First-principles data

* β-silicon nitride, B–Si complex (B_Si–Si_N), 3-fold Si-coordinated N site, mean distance 1.73 Å, total magnetic moment 0 μB for q = +2 and 1 μB for q = +1: r2SCAN + one-dimensional multiphonon theory with HSE06 coupling (remark: depends on where the coupling is taken; such values missed their lab check badly, and real capture can be far faster) direct nonradiative multiphonon hole capture cross section at T = 300 K, initial charge state +1 1e-19 cm²
* 4H-silicon carbide [P6₃mc], Sc–C complex (Sc_Si–Cᵢ), Si k-site, spin moment 1 μB at q = 0, 0 μB at q = -1, not the ground-state structure at q = -1 but a metastable one: HSE06 + one-dimensional multiphonon theory (remark: such values missed their lab check badly, and real capture can be far faster) electron capture cross section by direct multiphonon emission at 300 K for the defect in charge state 0 5.1e-16 cm², electron capture cross section by direct multiphonon emission at 150 K for the defect in charge state 0 5.4e-16 cm², electron capture cross section by direct multiphonon emission at 450 K for the defect in charge state 0 6e-16 cm², nonradiative electron capture coefficient at 300 K, direct multiphonon emission, for a center initially in charge state 0 1e-08 cm³/s, activation energy of the electron capture cross-section near 300 K, charge state 0 0.01 eV
* c-silicon, As–Si complex (As_Si–Siᵢ), overall spin moment 1 μB when the defect charge is +2, 0 μB when it is +1, metastable arrangement when it is +1: DD-r2SCAN + one-dimensional multiphonon theory with HSE06 coupling (remark: one charge is never the lowest (negative U); it has rearranged away from the named sites; the pair isn't bound at some charges; from an extrapolated curve; such values missed their lab check badly, and real capture can be far faster) direct nonradiative multiphonon hole capture cross section at T = 300 K, initial charge state +1 7.2e-17 cm²
* alpha-aluminium oxide, Ga–H complex (Ga_Al–Hᵢ), net spin moment: 1 μB for charge 0, 0 μB for charge -1: HISS + one-dimensional multiphonon theory with HSE06 coupling (remark: one charge is never the lowest (negative U); such values missed their lab check badly, and real capture can be far faster) electron capture cross section by direct multiphonon emission at 300 K for the defect in charge state 0 4.3e-17 cm²